amorphous oxide of In and Zn in the atomic ratio 1:3, O atom (bonded to 1 In and 3 Zn; 3.62 Å from the defect) at an O vacancy holding two H (charge +2; as one H on metal and a hydroxyl; the missing O was bonded to 1 In and 3 Zn; nearest metals Zn at 1.9 Å, Zn at 1.9 Å, In at 2.4 Å, Zn at 2.5 Å and Zn at 3.0 Å) by r²SCAN (remark: not checked against measurements; a learned potential made the glass; without the cell's charged background, about 0.2 eV higher per unit of positive charge; with the core hole its sign may differ) → initial-state O 1s core-level binding energy shift relative to the O average in the defect-free film 0.17 eV, O 1s binding energy shift without final-state effects, relative to the same atom in the absence of the defect 0.17 eV
amorphous oxide of In and Ga in the atomic ratio 3:1, O atom (bonded to 3 In; 3.61 Å from the defect) at an O vacancy (charge +2; the missing O was bonded to 2 In and 1 Ga; nearest metals In at 2.1 Å, Ga at 2.4 Å, In at 2.8 Å, In at 3.1 Å and In at 3.5 Å) by r²SCAN (remark: not checked against measurements; a learned potential made the glass; includes a lasting rearrangement of the glass; without the cell's charged background, about 0.2 eV higher per unit of positive charge; with the core hole its sign may differ) → initial-state O 1s core-level binding energy shift relative to the O average in the defect-free film -0.04 eV, O 1s binding energy shift without final-state effects, relative to the same atom in the absence of the defect -0.27 eV
amorphous In-Ga-Zn-O (In:Ga:Zn = 1:3:2), O atom (bonded to 2 Ga and 1 Zn; 3.37 Å from the defect) at interstitial H (charge -1; as H on metal; nearest metals Zn at 1.7 Å, Zn at 1.7 Å, Ga at 2.8 Å, Ga at 3.0 Å and Ga at 3.4 Å) by r²SCAN (remark: not checked against measurements; a learned potential made the glass; usually not the lowest form at this charge; without the cell's charged background, about 0.2 eV higher per unit of positive charge; with the core hole its sign may differ) → initial-state O 1s core-level binding energy shift relative to the O average in the defect-free film 0.28 eV, O 1s binding energy shift without final-state effects, relative to the same atom in the absence of the defect 0.26 eV
amorphous InGaZnO$_{4}$ cooled from the melt at 3 K/ps, O atom (neighbours Ga at 2.01 Å (which has 5 O), In at 2.06 Å (5 O), Zn at 2.10 Å (4 O), In at 2.19 Å (6 O); 3.85 Å from the defect) at interstitial H (charge -1; as H on metal; nearest metals In at 1.8 Å, Ga at 2.1 Å, Ga at 2.6 Å, Ga at 2.8 Å and Ga at 2.8 Å) by r²SCAN (remark: not checked against measurements; a learned potential made the glass; usually not the lowest form at this charge; includes a lasting rearrangement of the glass; without the cell's charged background, about 0.2 eV higher per unit of positive charge; with the core hole its sign may differ) → initial-state O 1s core-level binding energy shift relative to the O average in the defect-free film 0.12 eV, O 1s binding energy shift without final-state effects, relative to the same atom in the absence of the defect -0.43 eV
amorphous In-Ga-Zn-O (In:Ga:Zn = 2:2:1), O atom (bonded to 1 In and 2 Ga; 2.54 Å from the defect) at interstitial H (charge -1; as H on metal; nearest metals Ga at 1.6 Å, In at 1.9 Å, Ga at 2.7 Å, Zn at 3.1 Å and Ga at 3.2 Å) by r²SCAN (remark: not checked against measurements; a learned potential made the glass; usually not the lowest form at this charge; without the cell's charged background, about 0.2 eV higher per unit of positive charge; with the core hole its sign may differ) → initial-state O 1s core-level binding energy shift relative to the O average in the defect-free film 0.07 eV, O 1s binding energy shift without final-state effects, relative to the same atom in the absence of the defect 0.03 eV
amorphous In-Ga-Zn-O (In:Ga:Zn = 1:3:6), O atom (bonded to 1 In, 1 Ga and 1 Zn; 3.44 Å from the defect) at an O vacancy holding one H (charge -1; as H on metal; the missing O was bonded to 1 In, 1 Ga and 1 Zn; nearest metals Ga at 2.1 Å, Zn at 2.3 Å, Zn at 3.1 Å, In at 3.4 Å and Zn at 3.5 Å) by r²SCAN (remark: not checked against measurements; a learned potential made the glass; it may ionize in a larger cell; metals trap two of the electrons, and in HSE06 such forms are almost never as stable as charge +1; without the cell's charged background, about 0.2 eV higher per unit of positive charge; with the core hole its sign may differ) → initial-state O 1s core-level binding energy shift relative to the O average in the defect-free film -0.33 eV, O 1s binding energy shift without final-state effects, relative to the same atom in the absence of the defect -0.07 eV
amorphous In-Zn oxide (In:Zn = 1:1), O atom (bonded to 3 In and 1 Zn; 3.84 Å from the defect) at an O vacancy holding one H (charge +1; as H on metal; the missing O was bonded to 4 In; nearest metals In at 2.1 Å, In at 2.2 Å, In at 2.8 Å, Zn at 3.2 Å and In at 3.2 Å) by r²SCAN (remark: not checked against measurements; a learned potential made the glass; includes a lasting rearrangement of the glass; without the cell's charged background, about 0.2 eV higher per unit of positive charge; with the core hole its sign may differ) → initial-state O 1s core-level binding energy shift relative to the O average in the defect-free film 0.17 eV, O 1s binding energy shift without final-state effects, relative to the same atom in the absence of the defect 0.11 eV
amorphous Ga-Zn oxide (Ga:Zn = 1:1), O atom (neighbours Ga at 1.85 Å (which has 4 O), Ga at 1.87 Å (4 O), Zn at 2.00 Å (3 O), Zn at 2.43 Å (4 O); 3.48 Å from the defect) at an O vacancy (charge 0; the missing O was bonded to 2 Ga and 1 Zn; nearest metals Ga at 1.4 Å, Zn at 1.8 Å, Ga at 2.1 Å, Ga at 3.3 Å and Zn at 3.3 Å) by r²SCAN (remark: not checked against measurements; a learned potential made the glass; with the core hole its sign may differ) → initial-state O 1s core-level binding energy shift relative to the O average in the defect-free film 0.23 eV, O 1s binding energy shift without final-state effects, relative to the same atom in the absence of the defect -0.58 eV
amorphous In-Ga-Zn-O (In:Ga:Zn = 5:1:6), O atom (bonded to 1 In and 3 Zn; 2.51 Å from the defect) at interstitial H (charge -1; as H on metal; nearest metals Zn at 1.7 Å, Zn at 1.7 Å, Zn at 1.8 Å, In at 2.9 Å and Zn at 3.3 Å) by r²SCAN (remark: not checked against measurements; a learned potential made the glass; usually not the lowest form at this charge; includes a lasting rearrangement of the glass; without the cell's charged background, about 0.2 eV higher per unit of positive charge; with the core hole its sign may differ) → initial-state O 1s core-level binding energy shift relative to the O average in the defect-free film -0.29 eV, O 1s binding energy shift without final-state effects, relative to the same atom in the absence of the defect -0.41 eV
amorphous In-Ga-Zn-O (In:Ga:Zn = 4:2:3), O atom (bonded to 2 In and 2 Zn; 3.97 Å from the defect) at interstitial H (charge +1; as a hydroxyl; nearest metals Ga at 2.4 Å, In at 2.7 Å, Ga at 2.8 Å, In at 2.8 Å and In at 2.8 Å) by r²SCAN (remark: not checked against measurements; a learned potential made the glass; without the cell's charged background, about 0.2 eV higher per unit of positive charge; with the core hole its sign may differ) → initial-state O 1s core-level binding energy shift relative to the O average in the defect-free film -0.12 eV, O 1s binding energy shift without final-state effects, relative to the same atom in the absence of the defect 0.15 eV
amorphous In-Ga-Zn oxide (In:Ga:Zn = 1:1:2), O atom (bonded to 3 In; 2.87 Å from the defect) at an O vacancy (charge +2; the missing O was bonded to 3 In and 1 Zn; nearest metals In at 2.1 Å, In at 2.2 Å, Zn at 2.4 Å, In at 2.8 Å and Zn at 3.5 Å) by r²SCAN (remark: not checked against measurements; a learned potential made the glass; includes a lasting rearrangement of the glass; without the cell's charged background, about 0.2 eV higher per unit of positive charge; with the core hole its sign may differ) → initial-state O 1s core-level binding energy shift relative to the O average in the defect-free film -0.28 eV, O 1s binding energy shift without final-state effects, relative to the same atom in the absence of the defect -0.01 eV
amorphous In$_{2}$O$_{3}$ (a-In$_{2}$O$_{3}$), O atom (bonded to 3 In; 3.71 Å from the defect) at interstitial H (charge -1; as a hydroxyl; nearest metals In at 2.6 Å, In at 2.7 Å, In at 2.8 Å, In at 2.9 Å and In at 3.0 Å) by r²SCAN (remark: not checked against measurements; a learned potential made the glass; metals trap two of the electrons, and in HSE06 such forms are almost never as stable as charge +1; includes a lasting rearrangement of the glass; without the cell's charged background, about 0.2 eV higher per unit of positive charge; with the core hole its sign may differ) → initial-state O 1s core-level binding energy shift relative to the O average in the defect-free film -0.64 eV, O 1s binding energy shift without final-state effects, relative to the same atom in the absence of the defect -0.38 eV
amorphous oxide of In and Zn in the atomic ratio 1:5, O atom (bonded to 1 In and 3 Zn; 3.12 Å from the defect) (the lower in shift of 2 such) at an O vacancy (charge 0; the missing O was bonded to 3 In; nearest metals In at 1.8 Å, In at 1.9 Å, In at 2.3 Å, Zn at 3.1 Å and Zn at 3.2 Å) by r²SCAN (remark: not checked against measurements; a learned potential made the glass; with the core hole its sign may differ) → initial-state O 1s core-level binding energy shift relative to the O average in the defect-free film -0.24 eV, O 1s binding energy shift without final-state effects, relative to the same atom in the absence of the defect -0.01 eV
amorphous In-Ga-Zn oxide (In:Ga:Zn = 2:3:1), O atom (bonded to 2 In and 2 Ga; 3.05 Å from the defect) at an O vacancy holding two H (charge +2; as one H on metal and a hydroxyl; the missing O was bonded to 1 In and 2 Ga; nearest metals Ga at 2.0 Å, In at 2.0 Å, Ga at 2.5 Å, Zn at 3.5 Å and Ga at 3.5 Å) by r²SCAN (remark: not checked against measurements; a learned potential made the glass; without the cell's charged background, about 0.2 eV higher per unit of positive charge; with the core hole its sign may differ) → initial-state O 1s core-level binding energy shift relative to the O average in the defect-free film 0.43 eV, O 1s binding energy shift without final-state effects, relative to the same atom in the absence of the defect 0.53 eV
amorphous In-Ga-Zn oxide (In:Ga:Zn = 2:1:1), O atom (of a hydroxyl; neighbours In at 2.22 Å (which has 5 O), In at 2.30 Å (6 O), In at 2.45 Å (6 O); H at 0.986 Å; 0.99 Å from the defect) at interstitial H (charge +1; as a hydroxyl; nearest metals In at 2.6 Å, Ga at 2.6 Å, In at 2.6 Å, Ga at 2.6 Å and In at 2.9 Å) by r²SCAN (remark: not checked against measurements; a learned potential made the glass; includes a lasting rearrangement of the glass; without the cell's charged background, about 0.2 eV higher per unit of positive charge; with the core hole its sign may differ) → initial-state O 1s core-level binding energy shift relative to the O average in the defect-free film 0.79 eV, O 1s binding energy shift without final-state effects, relative to the same atom in the absence of the defect 0.61 eV
amorphous In-Ga-Zn-O (In:Ga:Zn = 4:1:1), O atom (bonded to 3 In and 1 Zn; 3.71 Å from the defect) at an O vacancy (charge +2; the missing O was bonded to 1 In, 1 Ga and 2 Zn; nearest metals In at 2.3 Å, Zn at 2.4 Å, Zn at 2.5 Å, Ga at 3.1 Å and Zn at 3.2 Å) by r²SCAN (remark: not checked against measurements; a learned potential made the glass; includes a lasting rearrangement of the glass; without the cell's charged background, about 0.2 eV higher per unit of positive charge; with the core hole its sign may differ) → initial-state O 1s core-level binding energy shift relative to the O average in the defect-free film -0.14 eV, O 1s binding energy shift without final-state effects, relative to the same atom in the absence of the defect 0.01 eV
amorphous In-Ga-Zn-O (In:Ga:Zn = 3:1:2), O atom (bonded to 2 In and 1 Ga; 3.17 Å from the defect) at an O vacancy (charge 0; the missing O was bonded to 4 In; nearest metals In at 1.7 Å, In at 2.1 Å, In at 2.2 Å, In at 2.4 Å and Ga at 3.4 Å) by r²SCAN (remark: not checked against measurements; a learned potential made the glass; includes a lasting rearrangement of the glass; with the core hole its sign may differ) → initial-state O 1s core-level binding energy shift relative to the O average in the defect-free film -0.54 eV, O 1s binding energy shift without final-state effects, relative to the same atom in the absence of the defect -0.19 eV
amorphous Ga2O3, O atom (neighbours Ga at 1.92 Å (which has 5 O), Ga at 1.96 Å (3 O), Ga at 2.03 Å (5 O), Ga at 2.10 Å (5 O); 3.53 Å from the defect) at an O vacancy (charge 0; the missing O was bonded to 3 Ga; nearest metals Ga at 1.2 Å, Ga at 1.9 Å, Ga at 2.5 Å, Ga at 3.3 Å and Ga at 3.4 Å) by r²SCAN (remark: not checked against measurements; a learned potential made the glass; includes a lasting rearrangement of the glass; with the core hole its sign may differ) → initial-state O 1s core-level binding energy shift relative to the O average in the defect-free film 0.12 eV, O 1s binding energy shift without final-state effects, relative to the same atom in the absence of the defect 0.64 eV
amorphous In-Ga-Zn-O (In:Ga:Zn = 3:1:1), O atom (bonded to 1 In and 3 Zn; 2.92 Å from the defect) at an O vacancy holding two H (charge 0; as two H on metals; the missing O was bonded to 3 In; nearest metals In at 2.0 Å, In at 2.2 Å, In at 2.5 Å, Zn at 2.6 Å and In at 3.6 Å) by r²SCAN (remark: not checked against measurements; a learned potential made the glass; with the core hole its sign may differ) → initial-state O 1s core-level binding energy shift relative to the O average in the defect-free film -0.04 eV, O 1s binding energy shift without final-state effects, relative to the same atom in the absence of the defect 0.01 eV
amorphous In-Ga-Zn-O (In:Ga:Zn = 1:2:1), O atom (bonded to 1 Ga and 2 Zn; 3.11 Å from the defect) at an O vacancy (charge +2; the missing O was bonded to 2 Ga and 1 Zn; nearest metals Zn at 2.2 Å, Ga at 2.3 Å, Ga at 2.6 Å, Zn at 3.3 Å and Zn at 3.5 Å) by r²SCAN (remark: not checked against measurements; a learned potential made the glass; without the cell's charged background, about 0.2 eV higher per unit of positive charge; with the core hole its sign may differ) → initial-state O 1s core-level binding energy shift relative to the O average in the defect-free film -0.45 eV, O 1s binding energy shift without final-state effects, relative to the same atom in the absence of the defect -0.21 eV
amorphous In-Ga-Zn oxide (In:Ga:Zn = 1:4:1), O atom (bonded to 2 Ga and 2 Zn; 3.36 Å from the defect) at interstitial H (charge -1; as H on metal; nearest metals In at 1.9 Å, In at 2.0 Å, Zn at 2.8 Å, In at 2.9 Å and Ga at 3.2 Å) by r²SCAN (remark: not checked against measurements; a learned potential made the glass; usually not the lowest form at this charge; without the cell's charged background, about 0.2 eV higher per unit of positive charge; with the core hole its sign may differ) → initial-state O 1s core-level binding energy shift relative to the O average in the defect-free film 0.28 eV, O 1s binding energy shift without final-state effects, relative to the same atom in the absence of the defect -0.35 eV
amorphous In-Ga-Zn-O (In:Ga:Zn = 2:1:2), O atom (bonded to 1 In, 1 Ga and 2 Zn; 3.12 Å from the defect) at interstitial H (charge -1; as a hydroxyl; nearest metals Ga at 2.5 Å, Ga at 2.6 Å, Zn at 2.7 Å, Zn at 2.7 Å and Zn at 3.0 Å) by r²SCAN (remark: not checked against measurements; a learned potential made the glass; it may ionize in a larger cell; metals trap two of the electrons, and in HSE06 such forms are almost never as stable as charge +1; includes a lasting rearrangement of the glass; without the cell's charged background, about 0.2 eV higher per unit of positive charge; with the core hole its sign may differ) → initial-state O 1s core-level binding energy shift relative to the O average in the defect-free film 0.06 eV, O 1s binding energy shift without final-state effects, relative to the same atom in the absence of the defect -0.14 eV
amorphous In-Ga-Zn-O (In:Ga:Zn = 3:2:1), O atom (bonded to 2 In, 1 Ga and 1 Zn; 3.49 Å from the defect) at interstitial H (charge -1; as H on metal; nearest metals In at 1.9 Å, In at 2.0 Å, Ga at 2.8 Å, Ga at 3.0 Å and In at 3.5 Å) by r²SCAN (remark: not checked against measurements; a learned potential made the glass; the structure isn't a minimum in HSE06; usually not the lowest form at this charge; without the cell's charged background, about 0.2 eV higher per unit of positive charge; with the core hole its sign may differ) → initial-state O 1s core-level binding energy shift relative to the O average in the defect-free film -0.33 eV, O 1s binding energy shift without final-state effects, relative to the same atom in the absence of the defect 0.06 eV
amorphous In-Ga-Zn-O (In:Ga:Zn = 5:1:3), O atom (bonded to 1 Ga and 3 Zn; 3.19 Å from the defect) at an O vacancy holding one H (charge -1; as H on metal; the missing O was bonded to 1 Ga and 2 Zn; nearest metals Zn at 2.0 Å, Zn at 2.0 Å, Ga at 2.1 Å, In at 2.6 Å and Ga at 3.3 Å) by r²SCAN (remark: not checked against measurements; a learned potential made the glass; metals trap two of the electrons, and in HSE06 such forms are almost never as stable as charge +1; without the cell's charged background, about 0.2 eV higher per unit of positive charge; with the core hole its sign may differ) → initial-state O 1s core-level binding energy shift relative to the O average in the defect-free film 0.68 eV, O 1s binding energy shift without final-state effects, relative to the same atom in the absence of the defect 0.11 eV